Calculated properties

RuGe2 (I4/mcm) was studied in HSE06 hybrid DFT, where its Debye temperature (elastic) equals 416.1 K.

MgNbCo2 (Fm-3m) was studied in r2SCAN meta-GGA, where its Debye temperature (elastic) equals 483.7 K.

Zn2MnPN4 (Amm2) was studied in DFT (PBEsol), where its Debye temperature (elastic) equals 611.3 K.

AlB2-type VB2 (P6/mmm) was studied in HSE06 hybrid DFT, where its Debye temperature (elastic) equals 1198 K. Experimentally, VB2 (P6/mmm) has a Debye temperature of 880 K.

Within DFT (PBEsol), CaMnCl6 (R-3) is found to have a Debye temperature (elastic) of 255.3 K.

Within r2SCAN meta-GGA, SnSi8C (R3m) is found to have a Debye temperature (elastic) of 523.2 K.

Ba2Cu2Cr2TeS5 (Pm) was studied in r2SCAN meta-GGA, where its Debye temperature (elastic) equals 301.5 K.

Au2GaGe2 (Cmc21) (at the lattice parameters of Au2GaSn2) was studied in r2SCAN meta-GGA, where its Debye temperature (elastic) equals 151.1 K.

BaCa2Al (Cmcm) was studied in DFT (PBEsol), where its Debye temperature (elastic) equals 190.3 K.

Al2Te3 (Imm2) (on the lattice of Ga2Te3) was studied in r2SCAN meta-GGA, where its Debye temperature (elastic) equals 205.6 K.

Within rVV10, PbFBr (Cmcm) (relaxed from Cmcm) is found to have a Debye temperature (elastic) of 136.2 K.

Within r2SCAN meta-GGA, Pd7Cu (Fmmm) is found to have a Debye temperature (elastic) of 265.7 K.

Within r2SCAN meta-GGA, Nb3Ru5Cu4 (Pmmm) is found to have a Debye temperature (elastic) of 426.4 K.

Within PET-OMat-S (machine-learned potential), Pb2Cd2SnSe5 (R-3m) (R-3m order with 25% unlike pairs) is found to have a Debye temperature (elastic) of 182.3 K.

Within r2SCAN meta-GGA, CdGaPSe (R3m) is found to have a Debye temperature (elastic) of 288.9 K.

Fe2AlSi (P4/mmm) was studied in HSE06 hybrid DFT, where its Debye temperature (elastic) equals 742.9 K.